[PBEsol] Au3Cu5In8 (space group #164): near-Fermi-level density of states (DOS, window half-width ≈ 0.4 eV) = 0.406 states/eV per atom